With rSCAN, we obtain for MoWSe6 (Amm2) (remark: doubtful: it includes the strain energy of another functional's geometry) an enthalpy of mixing ΔH_mix from the Cmcm end members MoSe3 and WSe3 of 1.965 meV per atom.